Q: What does PBEsol give for a (110) film of ZnPdMg₃ (about 9 Å thick, orientation given in the ordered crystal's axes, with cadmium in place of the outermost magnesium)?
A: The density of states within about 0.2 eV of the Fermi level is 0.443 states/eV per atom.

Q: What does r2SCAN give for Pd_Bi⁰ in BiPd₅Se (space group P4/mmm) (28-atom simulation cell) (remark: doubtful: the average over energy may be far from the value at the Fermi level itself, and can even change the other way)?
A: The density of states within about 0.4 eV of the Fermi level is 0.649 states/eV per atom.

Task: estimate the HSE06+D3(BJ) result for a neutral Ti vacancy in TiP2S6 (space group R3) (36-atom cell).
Answer: calculated widest gap near the Fermi level 1.238 eV, calculated gap between filled and empty levels 0.437 eV, net spin moment of the cell 4 μB and largest spin moment on one atom 0.308 μB

Q: What does HSE06 give for AgRuScY (space group P4mm) (remark: doubtful: it includes the strain energy of another functional's geometry)?
A: The energy of formation is -0.54 eV per atom.

Q: What does HSE06 give for La_Y (site 1 of 3) in In₂Sc₂Y₃N₇ (space group R3m) (site fraction 1/9)?
A: The calculated widest gap near the Fermi level is 1.840 eV and the calculated gap between filled and empty levels is 1.840 eV.

Q: What does rSCAN give for the Al₂GeS(110) surface (space group I4̄2d) (9.9 Å slab)?
A: The ionization potential is 5.23 eV.

Task: estimate the r2SCAN result for Mn_Mg in D019 YMg₃ (space group P6₃/mmc) (site fraction 1/18).
Answer: density of states within about 0.4 eV of the Fermi level 0.700 states/eV per atom, spin polarisation near the Fermi level -0.78 %, net spin moment of the cell 3.66 μB and largest spin moment on one atom 4.473 μB

Q: What does PBEsol give for Cl_F (6-fold site) in Ce₂SeF₄ (space group R3̄m) (with 25% chlorine)?
A: The lattice constant a is 4.387 Å, the lattice constant c is 22.24 Å, the mean distance from the doped site to its 6 nearest neighbours is 2.623 Å and the change in volume per atom is 12.49 %.

Task: estimate the TASK result for the Ag₂Pd₃S(001) surface (space group P4₁32) (7.2 Å slab).
Answer: work function 4.35 eV

Task: estimate the HSE06 result for Al_Co in PtCoSr₃O₆ (space group R3̄c) (site fraction 1/4) (remark: doubtful: the result may have an error that comes from the set-up or the analysis).
Answer: calculated widest gap near the Fermi level 1.080 eV

Task: estimate the HLE17 result for the In₂TeS₄(100) surface (space group I4/m) (14.5 Å slab).
Answer: electron affinity 5.67 eV

Q: What does HSE12 give for O substituting for Cl (6-fold site) in Tl5Cl3Br2 (space group C2/m) (16.7% O) (remark: doubtful)?
A: The calculated widest gap near the Fermi level is 1.656 eV.

Task: estimate the r2SCAN result for V_La⁰ (next to 3 Au, 2 Ir and 1 Pd) in Au₄PdIr₃La₈ (space group R3̄m) (relative to the pure elements, supercell of 32 atoms).
Answer: defect formation energy 2.95 eV

Q: What does MS-PBEl give for the Zr₂HfC₃(110) surface (space group I4/mmm) (9.3 Å slab)?
A: The calculated band gap is 0.00 eV.

Task: estimate the LDA (VWN) result for the Cu₂EuSi₂(100) surface (space group I4/mmm) (4.0 Å slab) (remark: doubtful: it includes the strain energy of another functional's geometry).
Answer: surface energy 1.60 J/m²

Q: What does HSE06 give for C_P in Pd₅CrP (space group P4/mmm) (site fraction 1/4) (remark: doubtful: the cells may be in different spin or electronic states, so their differences needn't come from the stated change)?
A: The density of states within about 0.4 eV of the Fermi level is 0.245 states/eV per atom, the spin polarisation near the Fermi level is 30.40 %, the net spin moment of the cell is 14.46 μB and the largest spin moment on one atom is 3.576 μB.